Simulation summary

According to r²SCAN with hybrid band edges, amorphous Al0.5La0.5O1.29N0.14 on GaN (remark: a learned potential made the glass) has a hole barrier of -0.148 eV.
According to r²SCAN with HSE06 band edges, Mo3Ti on amorphous SiO2 (remark: a learned potential made the glass; doubtful) has a hole barrier of 5.22 eV.
At the r²SCAN+rVV10 with HSE06 band edges level, Fm-3m Cu(110) on R-3m Ge4As2Te7(0001) (remark: this method failed a lab check: a barrier's change between two metals on one substrate) shows a hole barrier of 0.187 eV.
At the r²SCAN with HSE06 band edges level, Ni3Mo on amorphous SiO2 (remark: a learned potential made the glass; doubtful) shows a hole barrier of 4.85 eV.
At the r²SCAN with hybrid band edges level, the a-Al<sub>0.9</sub>Sc<sub>0.1</sub>O<sub>1.5</sub>/GaN insulator-semiconductor interface (remark: a learned potential made the glass) shows a hole barrier of 1.42 eV.
According to r²SCAN with HSE06 band edges, ScZn on amorphous HfO2 (remark: a learned potential made the glass; doubtful) has a hole barrier of 4.50 eV.
According to r²SCAN with HSE06 band edges, Ti<sub>3</sub>Hf on top of a-SiO<sub>2</sub> (remark: a learned potential made the glass; doubtful) has a hole barrier of 5.54 eV.
According to r²SCAN with hybrid band edges, the a-Si<sub>0.7</sub>Al<sub>0.3</sub>O<sub>1.85</sub>/GaN insulator-semiconductor interface (remark: a learned potential made the glass) has a hole barrier of 1.79 eV.
At the r²SCAN with HSE06 band edges level, Pt<sub>3</sub>Ca on top of a-SiO<sub>2</sub> (remark: a learned potential made the glass; doubtful) shows a hole barrier of 5.77 eV.
At the r²SCAN with HSE06 band edges level, Co<sub>3</sub>Rh on top of a-Al<sub>2</sub>O<sub>3</sub> (remark: a learned potential made the glass; doubtful) shows a hole barrier of 3.77 eV.
At the r²SCAN with HSE06 band edges level, Ga<sub>3</sub>Al on top of a-ZrO<sub>2</sub> (remark: a learned potential made the glass; doubtful) shows a hole barrier of 4.12 eV.
According to r²SCAN with HSE06 band edges, Ir<sub>3</sub>Ti on top of a-HfO<sub>2</sub> (remark: a learned potential made the glass; doubtful) has a hole barrier of 3.45 eV.
According to r²SCAN with HSE06 band edges, Sc<sub>3</sub>Zr on top of a-SiO<sub>2</sub> (remark: a learned potential made the glass; doubtful) has a hole barrier of 5.79 eV.
According to r²SCAN with HSE06 band edges, GaHf on top of a-ZrO<sub>2</sub> (remark: a learned potential made the glass; doubtful) has a hole barrier of 4.11 eV.
At the r²SCAN with HSE06 band edges level, Ru<sub>3</sub>Au on top of a-SiO<sub>2</sub> (remark: a learned potential made the glass; doubtful) shows a hole barrier of 4.69 eV.
According to r²SCAN with HSE06 band edges, AlSc on top of a-Al<sub>2</sub>O<sub>3</sub> (remark: a learned potential made the glass; doubtful) has a hole barrier of 4.84 eV.